Computed values

r2SCAN predicts that U2CuP3S [P4/nmm] has an average volume per atom of 18.4 Å^3/atom.

HSEsol predicts that MgCu₂SiTe₄ [P4̄2m, No. 111] has an average volume per atom of 27.2 Å^3/atom.

r2SCAN predicts that cobalt nickel boride (Co₂NiB₃) [Cmcm, No. 63] has an average volume per atom of 7.7 Å^3/atom.

r2SCAN predicts that gadolinium platinum germanide (GdPtGe) [Pnma, No. 62] has an average volume per atom of 19.8 Å^3/atom.

r2SCANh gives tetragonal double perovskite barium yttrium tantalate an average volume per atom of 15.0 Å^3/atom.

optB86b-vdW gives ordered Ta₀.₅Nb₀.₅S₂ [Pm, No. 6] an average volume per atom of 19.4 Å^3/atom.

r2SCAN+rVV10 gives Cs2NaCeCl6 [Fm-3m] an average volume per atom of 31.9 Å^3/atom.

PBE predicts that Cs2Pt3Se4 [Fmmm] has an average volume per atom of 31.5 Å^3/atom.

r2SCAN+rVV10 gives scandium hafnium chloride (ScHf₂Cl₇) [P312, No. 149] an average volume per atom of 23.9 Å^3/atom.

r2SCAN+rVV10 gives magnesium nickel sulfide (Mg₃NiS₄) [Pm3̄m, No. 221] an average volume per atom of 16.6 Å^3/atom.

r2SCAN predicts that KNdRu4P4 [P4/mmm] has an average volume per atom of 18.6 Å^3/atom.

r2SCAN+rVV10 gives lithium iron phosphide (LiFeP) [P4/nmm, No. 129] an average volume per atom of 13.8 Å^3/atom.

r2SCAN+U predicts that MnKOF₃ [Pmmm, No. 47] has an average volume per atom of 13.7 Å^3/atom.

r2SCAN gives LiPdCuAu [P4/nmm] an average volume per atom of 13.7 Å^3/atom.

r2SCAN+rVV10 gives Ag2S4O13 [C2] an average volume per atom of 15.6 Å^3/atom.

r2SCAN predicts that calcium zinc aluminum arsenide (Ca₃ZnAlAs₄) [C2, No. 5] has an average volume per atom of 23.9 Å^3/atom.